Task: estimate the r2SCAN+rVV10 result for a gain peak (mostly the symmetric N-H stretch of NH2 bonded to two Ru) in the infrared difference spectrum (after less before, reacting groups only, field normal to the surface, 20 cm-1 line width) of the step N2H4 → NH2* + NH2* (N2H4 dissociates at its N-N bond) on bare Ru(0001) (1.0 nm² cell) (remark: not checked against measurements; the product may have lower forms).
Answer: IR intensity gain per cell, expressed as a single line of equal peak height 1.3 km/mol

Task: estimate the r2SCAN+rVV10 result for a gain peak (mostly the antisymmetric C-H stretch of CH3 bonded to N; the 2nd highest in wavenumber of 3 such) in the infrared difference spectrum (after less before, reacting groups only, field normal to the surface, 20 cm-1 line width) of the step O-H* + HfCp(NMe2)3 → O-Hf(NMe2)3* + CpH on low-cristobalite SiO2(101) (single-silanol coverage: 4.9 nm⁻²) (1.6 nm² cell) (remark: not checked against measurements; the product may have lower forms).
Answer: IR intensity gain per cell, expressed as a single line of equal peak height 25 km/mol